Simulation summary

reaction Rh(C2H4)(Cp)* → Rh(Cp)* + C2H4* on Rh(100) / harmonic transition-state theory on r²SCAN+rVV10//rev-vdW-DF2 (remark: the same calculation in rev-vdW-DF2 missed its lab check on barriers; a bond is so stretched that an adsorbate may be little more than its pieces; a pose with a barely broken bond is lower; the barrier may be far too high, as the path may not begin at the reactant's lowest pose) / log10 kf(200 °C) in s⁻¹: 5.3 / log10 kf(300 °C) in s⁻¹: 6.6 / log10 kf(400 °C) in s⁻¹: 7.5